3C-SiC (F-43m), P on Si's site next to a vacancy of C, 3C polytype, charge 0, spin 1/2, about Cs symmetry, nucleus: Si with 3 C at 1.87 to 1.89 Å, with the most spin; DD-PBE0 on HSE06 geometries; site spin magnetisation (Voronoi-cell integration): 0.272 electrons
monoclinic hafnium dioxide (P21/c, #14), lutetium-fluorine pair (Lu_{Hf}–F_{O}), charge -1, spin 1/2, on the O site with 3 Hf at a mean 2.08 Å, about C1 symmetry, nucleus: Hf with 7 O at 2.04 to 2.26 Å, 5.65 Å from the atom with the most spin; DD-PBE0 on HSE06 geometries; site spin magnetisation (Voronoi-cell integration): 0.011 electrons